Calculated properties

formula  symmetry  functional  result  expt.
MgZn4Be3Te8  P1  r2SCAN meta-GGA  G 28 GPa; Young's modulus E 70 GPa  -
Ag$_{4}$Cr$_{3}$Fe$_{2}$Li$_{3}$O$_{16}$  Cm  r2SCAN+U  G 25 GPa; Young's modulus E 68 GPa  -
Nb$_{2}$C (niobium subcarbide)  P$\bar{3}$m1  DFT (PBEsol)  G 66 GPa; Young's modulus E 182 GPa  -
CMgN$_{3}$Zr$_{3}$  Pm$\bar{3}$m  r2SCAN meta-GGA  G 179 GPa; Young's modulus E 428 GPa  -
BaIr2B2  Fddd  r2SCAN meta-GGA  G 72 GPa; Young's modulus E 188 GPa  -
YTe2  C2/m  r2SCAN meta-GGA  G 17 GPa; Young's modulus E 43 GPa  -
Ni$_{2}$P$_{2}$Sr  I4/mmm  r2SCAN meta-GGA  G 43 GPa; Young's modulus E 110 GPa  -
Hf$_{2}$Nb$_{9}$Tc  Pmma  r2SCAN meta-GGA  G 42 GPa; Young's modulus E 116 GPa  -
CsGd2CuS4  Cmcm  r2SCAN+rVV10  G 34 GPa; Young's modulus E 85 GPa  -
Bi$_{3}$LaNb$_{2}$O$_{11}$PbTe  C2/m  r2SCAN meta-GGA  G 46 GPa; Young's modulus E 118 GPa  -
ScAlF6  R-3  r2SCAN meta-GGA  G 39 GPa; Young's modulus E 74 GPa  -
Ni$_{2}$O$_{6}$Si  P$\bar{3}$1m  r2SCAN meta-GGA  G 171 GPa; Young's modulus E 428 GPa  -
Au$_{3}$Be$_{4}$Pd  R3  r2SCAN meta-GGA  G 38 GPa; Young's modulus E 106 GPa  -
CdK$_{2}$Se$_{4}$Si  Pca2$_{1}$  r2SCAN+rVV10  G 12 GPa; Young's modulus E 30 GPa  -
Cd$_{2}$I$_{6}$Zn  Ccce  r2SCAN meta-GGA  G 5 GPa; Young's modulus E 13 GPa  -
GaLiPd  P3m1  r2SCAN meta-GGA  G 29 GPa; Young's modulus E 80 GPa  -
N$_{4}$P$_{2}$Pb  Ama2  r2SCAN meta-GGA  G 85 GPa  -
Hf4C3N  R-3m  r2SCAN meta-GGA  G 201 GPa; Young's modulus E 476 GPa  -
LiN$_{8}$Ti$_{6}$  Fm$\bar{3}$m  r2SCAN meta-GGA  G 201 GPa; Young's modulus E 483 GPa  -
scheelite-type SrMoO4  I41/a  r2SCAN meta-GGA  G 36 GPa; Young's modulus E 92 GPa  shear modulus = 36.37 GPa (298 K, Hill average from single-crystal elastic constants, ultrasonic pulse), Young's modulus = 87 GPa
As$_{2}$HfSe$_{2}$  R$\bar{3}$m  r2SCAN+rVV10  G 19 GPa; Young's modulus E 48 GPa  -
SrB3C3  Pm-3n  r2SCAN meta-GGA  G 169 GPa; Young's modulus E 407 GPa  -
Ag$_{5}$Li$_{3}$P$_{8}$Si$_{4}$  P1  r2SCAN meta-GGA  G 37 GPa; Young's modulus E 95 GPa  -
MoAs2Te2  P3m1  r2SCAN+rVV10  G 21 GPa; Young's modulus E 51 GPa  -